DFT results

## Bi3Mg4K [R-3m, no. 166]
MACE-MPA-0 (machine-learned potential) results
elastic stiffness coefficient c44: 9.61 GPa
ν_VRH: 0.278
longitudinal wave velocity of the polycrystalline aggregate: 2.708 km s⁻¹
transverse sound velocity v_t of the polycrystalline aggregate: 1.503 km s⁻¹
θ_D from elastic constants: 154.6 K

## Cd6S2SeTe3 [P3m1]
Stillinger-Weber (force field) results
elastic stiffness coefficient c44: 24.47 GPa
ν_VRH: 0.275
longitudinal wave velocity of the polycrystalline aggregate: 3.838 km s⁻¹
transverse sound velocity v_t of the polycrystalline aggregate: 2.137 km s⁻¹
θ_D from elastic constants: 228.8 K

## FeNi3S4 [P-43m]
r2SCAN results
remark: doubtful
elastic stiffness coefficient c44: 19.76 GPa
largest single-site spin moment (m_max): 2.297 μB
ν_VRH: 0.294
longitudinal wave velocity of the polycrystalline aggregate: 4.554 km s⁻¹
transverse sound velocity v_t of the polycrystalline aggregate: 2.459 km s⁻¹
θ_D from elastic constants: 317.5 K

## TiFeNi2 [I4/mmm], on the lattice of TiFePt2
PET-OMat-S (machine-learned potential) results
elastic stiffness coefficient c44: 50.68 GPa
ν_VRH: 0.284
longitudinal wave velocity of the polycrystalline aggregate: 4.279 km s⁻¹
transverse sound velocity v_t of the polycrystalline aggregate: 2.350 km s⁻¹
θ_D from elastic constants: 319.9 K

## Al2Fe5V [R-3m, no. 166]
MACE-MPA-0 (machine-learned potential) results
elastic stiffness coefficient c44: 91.36 GPa
ν_VRH: 0.277
longitudinal wave velocity of the polycrystalline aggregate: 6.982 km s⁻¹
transverse sound velocity v_t of the polycrystalline aggregate: 3.879 km s⁻¹
θ_D from elastic constants: 563.4 K

## Fe2WTa3 [P4/mmm, no. 123]
MACE-MPA-0 (machine-learned potential) results
elastic stiffness coefficient c44: 65.73 GPa
ν_VRH: 0.344
longitudinal wave velocity of the polycrystalline aggregate: 4.800 km s⁻¹
transverse sound velocity v_t of the polycrystalline aggregate: 2.344 km s⁻¹
θ_D from elastic constants: 315.2 K

## Bi2PrCd3 [P-3m1, no. 164]
MACE-MPA-0 (machine-learned potential) results
elastic stiffness coefficient c44: 15.98 GPa
ν_VRH: 0.374
longitudinal wave velocity of the polycrystalline aggregate: 2.645 km s⁻¹
transverse sound velocity v_t of the polycrystalline aggregate: 1.186 km s⁻¹
θ_D from elastic constants: 131.0 K

## B6PBi3Sb2 [P3m1, no. 156]
PET-OMat-S (machine-learned potential) results
elastic stiffness coefficient c44: 59.33 GPa
ν_VRH: 0.207
longitudinal wave velocity of the polycrystalline aggregate: 5.021 km s⁻¹
transverse sound velocity v_t of the polycrystalline aggregate: 3.050 km s⁻¹
θ_D from elastic constants: 379.0 K